Calculated properties

ordered Hf0.5Zr0.5O2 (space group No. 65), Li replacing Zr, chemical potentials referenced to the elemental phases
functional: HSE06
remark: a hybrid suits this metal reservoir poorly; not checked against measurements
energy of defect formation with the Fermi level at the gap centre: 6.83 eV
preferred defect charge q with the electron chemical potential at mid-gap: -3 e
charge-state +3 formation energy (EF at the VB maximum): 8.67 eV
charge-state +2 formation energy (EF at the VB maximum): 8.99 eV
charge-state +1 formation energy (EF at the VB maximum): 9.98 eV
charge-state -3 formation energy (EF at the VB maximum): 14.87 eV

a C dangling bond (backed by three Si, a C adatom over a second-layer C) near the interface of SiO2 on the polar faces of 4H-SiC, 0.5 Å into the amorphous SiO2 from interface 1, the Si face, (0001), of 4H-SiC against SiO2, total charge 0, reaction: C• + H2 → C-H + H
functional: r2SCAN+rVV10
remark: one path at one site in one model; the same calculation in HSE06 missed its lab check
reaction energy referenced to isolated reactants, with the products fully separated: 0.05 eV

Mg in place of Hf at the 180° domain wall on (100) in polar orthorhombic (Pca21) HfO2, with the tetragonal pattern reversed and the polar layers in register, charge -2, defect at (0, 0, 0) of the non-polar parent's cell, one defect per 51 Å² of wall, wall moving with oxygen crossing the cation plane
functional: r2SCAN on r2SCAN+rVV10 geometries
remark: not checked against measurements
pristine-wall migration barrier for the same area of wall: 0.090 eV

ZrCl4⁻ formation through loss of neutral PH3 in DEA to gaseous ZrCl4(PH3)
functional: CCSD(T)//ωB97X-D3(BJ)
remark: not checked against measurements
minimum energy thermochemically required for the reaction at 0 K: -1.17 eV